Computed values

| crystal | symmetry | system | method | remark | result | measured |
|---|---|---|---|---|---|---|
| LaSn₂Ge₂ | P3̄m1 | - | DFT (LDA) | - | ΔHf -0.3 eV atom⁻¹ | - |
| SiC | C2/m | [100] axis strained uniaxially by -2.4% | DFT-HSE06 | - | calculated band gap 0.9 eV | unstrained SiC (phase not stated): band gap = 3.0 eV (indirect) |
| CrCo₅ | Cmmm | - | DFT-PBEsol | doubtful | crystallographic density Dx 9.305 g/cm3; average nearest-neighbour interatomic distance 2.434 Å; cell parameter a 3.455 Å; unit-cell edge length b 10.35 Å; c 3.461 Å; ⟨dNN⟩ (Co site, 12-fold coordination) 2.443 Å | - |
| Y₂AgSn | Fm3̄m | - | DFT-PBEsol | - | elastic Debye temperature θD 226.8 K | - |
| Sr₆Bi₃IBr₂ | C2/m | - | DD-RSH-CAM | - | calculated band gap 1.6 eV | - |
| AlCoB | P4/nmm | - | AM05 | - | density of states within about 0.2 eV of the Fermi energy 0.429 states/eV per atom | - |
| Ba₂Ni | R3̄m | - | r2SCAN+rVV10 | - | density of states within about 0.4 eV of the Fermi energy 0.640 states/eV per atom | - |
| ordered MgS₀.₂Se₀.₈ | Immm | - | DFT-r2SCAN | - | cell parameter a 3.823 Å; unit-cell edge length b 5.414 Å; c 19.14 Å; crystallographic density Dx 3.936 g/cm3; average nearest-neighbour interatomic distance 2.680 Å; minimum distance from Se to its nearest neighbors 2.693 Å | - |